Computed values

crystal, space group, case, functional, remark, result
Li₃FeIn₂O₆, "Fddd, orthorhombic", -, DFT-HSE06, -, calculated smallest direct gap 3.77 eV; density 5.42 g/cm3; signed distance to the hull of all other phases (positive above) 28 meV per atom
Ti₂CdC MAX phase, -, -, "r2SCAN+DMFT at 600 K with a fixed double counting, paramagnetic", -, "DMFT spectral gap in the paramagnetic state 0.0 eV; mass enhancement m*/m from DFT+DMFT 1.11; Sommerfeld constant per formula unit calculated within DMFT 4.6 mJ/(mol K²); maximum instantaneous local moment along a single axis (DMFT) 1.56 μ_B; maximum persistent local moment μ_loc (one Cartesian component, paramagnetic DMFT) 0.06 μ_B"
LiCdFeF6, P-31c, -, r2SCANh, -, calculated smallest direct gap 4.47 eV; density 4.46 g/cm3; signed distance to the hull of all other phases (positive above) -3 meV per atom
Sb₂AsS₂, "C2/m, monoclinic", -, r2SCAN+rVV10, -, E_f -0.2 eV/atom
Li₃P₁₁, "R3, rhombohedral", -, DFT-HSE06, -, calculated band gap 2.5 eV
Y₂PdSn, "Fm-3m, cubic", -, r2SCAN+rVV10, -, shear modulus 24 GPa; Young's modulus of elasticity 65 GPa
Fe5Co4Ge, C2/m, -, DFT-r2SCAN, the crystal is unstable, exothermicity of reaction with solid S 1.069 eV per S atom
inverse perovskite Ti₃InC, -, (211)-oriented surface, DFT-r2SCAN, -, surface formation energy 2.5 J/m²
BaSrAuN, "R3m, rhombohedral", -, DFT-HSE06, -, calculated smallest direct gap 1.39 eV; calculated band gap with SOC 1.16 eV
Ra₅Bi₂O₂, "P4/mmm, tetragonal", -, r2SCAN+rVV10, -, density 7.88 g/cm3; signed distance to the hull of all other phases (positive above) 41 meV per atom; cohesive energy 3.89 eV/atom
MgPdTe, "F-43m, cubic", (310)-oriented surface, DFT-r2SCAN, -, surface formation energy 0.7 J/m²
thortveitite-type cadmium pyrovanadate, -, -, DFT-r2SCAN, -, magnetic moment per atom 0.0 μB/atom
Sr₆Ca₇H₂₆, "C2/m, monoclinic", -, DFT-r2SCAN, -, E_f -0.5 eV/atom
K₃Mn₂F₇, "I4/mmm, tetragonal", -, derived from the RPA on the spins' coupling (on r2SCAN+U's orbitals), -, E_FM − E_AFM for the lowest antiparallel configuration (RPA) 23 meV per magnetic atom
Zr₂TcIn, "Fm-3m, cubic", -, DFT-r2SCAN, -, density 8.27 g/cm3; signed distance to the hull of all other phases (positive above) 158 meV per atom; cohesive energy 5.31 eV/atom; DOS at the Fermi level 0.52 per eV per atom
Ge₂Sb₂Se₅, "P-3m1, trigonal", -, rev-vdW-DF2, -, magnetic moment per atom 0.0 μB/atom